First-principles data

crystal; theory; heat of formation [eV per atom]
β-HfB2O5; revTPSS; -2.83